DFT (LDA) gives the (100) surface plane of Ta2Ge [Pnma] (6.8 Å slab) (remark: doubtful: it includes the strain energy of another functional's geometry) a surface energy of 3.3 J/m².
DFT-PBEsol predicts that the (11-20) surface plane of KLiMnCl6 [P312] (9.3 Å slab) has a surface energy of 0.3 J/m².
MACE-MPA-0 (machine-learned potential) gives the (0001) surface plane of VNi3 [P63/mmc] (8.2 Å slab) a surface energy of 2.3 J/m².
OFR2 gives the (010) surface plane of In3AsSb2 [Cmc21] (9.3 Å slab) (remark: doubtful: it includes the strain energy of another functional's geometry) a surface energy of 0.4 J/m².